[PBE0-D3(BJ) on r2SCAN+rVV10 geometries] Al2O3 (amorphous), reaction Al-O + NH3 → Al-NH2 + H-O of one molecule with one Al-O bond, for cleavage of one 1.83 Å bond selected for a low transition-state energy, where the attacked Al has 5 O neighbors and the departing O has 3 Al neighbors, with angles of 118° and 148° to the bond at that O (remark: a learned potential made the glass): theoretical band gap E_g at Γ of the pristine host (no molecule present) = 6.23 eV, theoretical cell bandgap at the Γ point with the molecule adjacent, prior to reaction = 6.35 eV, theoretical gamma-point energy gap of the simulation cell at the TS geometry = 5.08 eV, theoretical product-state energy gap of the cell at the Gamma point = 6.19 eV
[r2SCAN+rVV10] clean tungsten (110) surface, reaction Hf(NMe2)4 → C8H23HfN4* + H* (by C-H scission; Hf(NMe2)4 = tetrakis(dimethylamido)hafnium) at a full inhibitor layer of butanal (bound by butanal → C4H7O* + ½ H2; 4.0 per nm²), slab cell with a surface area of 1.48 nm² (remark: an unconfirmed saddle): d_TS(C–H), reacting atoms = 1.70 Å, d_TS(H–W), reacting atoms = 2.01 Å, d_TS(C–W), reacting atoms = 3.65 Å
[RPBE//rev-vdW-DF2] scission of surface-bound CCHCH2CCCHCHC into surface-bound CCH2CHC and CCHCHC on Ru(0001) (remark: close to its periodic image, so may depend on the cell's size): E_a from the adsorbed reactant = 0.88 eV
[harmonic transition-state theory on RPBE//rev-vdW-DF2] reaction Rh(acac)(cod)* → Rh(cyclo[CH2CH2CHCHCH2CHCHCH])(acac)* + H* on Rh(111) precovered with 5.1 H per nm², 1.57 nm² cell, acac: acetylacetonate, cod: 1,5-cyclooctadiene (remark: any barrier to entering the layer is left out; may be too fast, as any rise to the separated fragments isn't counted): log10 of the reactive sticking coefficient at 300 °C, neglecting site blocking by the layer = -22.1
[PBEsol] NbSi2 [P6_222], point defect C(i) (remark: not checked against measurements): relative formation energy of C (most stable site = 0) under extreme Nb-rich conditions, at which a native defect forms at no energy cost = 0.57 eV, relative formation energy of C (most stable site = 0) under extreme Si-rich conditions, at which a native defect forms at no energy cost = 0.02 eV, ΔE_f relative to the most stable C site (midpoint chemical potentials) = 0.00 eV
[ωB97M-V/SMD//B3LYP-D4] oxidative attack of Cl2 on the In–P bond of the In(OH)2(H2O)–PH2 cluster model of InP in water, microsolvated by 3 additional H2O, c(etchant) = 1 mol/L, oxidation in multiple steps (remark: this method missed its lab check; includes the metal's uptake of water; the metal may hold too few waters): electronic energy of the pre-reaction complex with respect to the separated reactants = -64.0 kJ mol⁻¹, electronic energy of the first transition state relative to the separated reactants (P-Cl forms and Cl-Cl breaks) = -64.8 kJ/mol, electronic energy of the intermediate relative to the separated reactants (with the bond whole and no new group other than water on the metal after the oxidant has split) = -318.9 kJ/mol, electronic energy change from the isolated reactants to transition state 2 (In-P bond dissociation) = -314.9 kJ mol⁻¹, electronic energy of the post-reaction complex with respect to the separated reactants = -437.2 kJ mol⁻¹
[r2SCAN+rVV10] unsupported (0001) slab of corundum-type α-Ga2O3 (space group R-3c) containing 4 cation layers, indices defined for lattice constants 5.0, 5.0, 13.4 Å, nothing adsorbed (remark: the same calculation in HSE06 missed its lab check; the k-mesh can miss a band edge): IE from the bulk valence band edge (two-face mean) = 7.11 eV
[RPBE on rescaled r2SCAN geometries] Ti2AlN [P6_3/mmc], point defect H(i), alternative low-energy configuration, H coordinated to 3 Al and 2 Ti, 1.72 Å from the closest Al site of the defect-free lattice (remark: not checked against measurements): energy relative to the most stable r2SCAN site (H with 1 Al and 3 Ti neighbors) excluding zero-point energy = 0.13 eV